amorphous InGaZnO4 of low density (4.75 g/cm³), O atom (bonded to 2 In and 2 Zn; 3.92 Å from the defect) at interstitial H (charge -1; as a hydroxyl; nearest metals Zn at 2.5 Å, In at 2.9 Å, Ga at 3.3 Å, Ga at 3.4 Å and Zn at 3.6 Å) by r2SCAN (remark: such values missed their lab check; a learned potential made the glass; it may ionize in a larger cell; metals trap two of the electrons, and in HSE06 such forms are almost never as stable as charge +1) → ¹⁷O NMR quadrupolar coupling parameter C_Q -2.63 MHz, quadrupolar asymmetry parameter η_Q 0.81